[PBEsol] Al_3 on θ-TaN(0001) terminated by 1 ML NH at the next N sites (remark: an idealized termination; the same calculation in r2SCAN+rVV10 missed its lab check; reactions weren't searched for, so a lower one may exist): relative energy of the surface-bond-cleaving geometry versus the lowest-lying intact geometry = -1.94 eV
[r²SCAN+rVV10] Re_5 cluster on α-cristobalite SiO2(101) (2.4 OSiMe3/nm², 2.4 OH/nm²) (remark: this method missed its lab check; reactions weren't searched for, so a lower one may exist): relative energy of the surface-bond-cleaving geometry versus the lowest-lying intact geometry = -3.49 eV